Simulation summary

formula	space group	method	remark	energy of mixing from CaOCl and CaSCl in the C2/m structure [meV/atom]
Ca4SO3Cl4	C2	rev-vdW-DF2	doubtful: the cell and its end members may not have kept one structure	7.154